Simulation summary

Compound & System & Theory & Remark & Quadrupole coupling C_Q of ⁶⁷Zn [MHz] & Field-gradient asymmetry η \\
\hline
underdense amorphous InGaZnO$_4$ of density 5.24 g/cm³ & Zn atom (neighbours O at 1.95, 2.03 and 2.09 Å; H at 1.53 Å; nearest metal Zn at 2.96 Å; 1.53 Å from the defect) at an O vacancy holding one H (charge -1; as H on metal; the missing O was bonded to 2 In and 1 Zn; nearest metals In at 1.6 Å, In at 1.8 Å, Zn at 2.2 Å, Zn at 2.6 Å and In at 3.4 Å) & HSE06 on r2SCAN geometries & such values missed their lab check; a learned potential made the glass; metals trap two of the electrons, and in HSE06 such forms are almost never as stable as charge +1 & -34.5 & 0.59 \\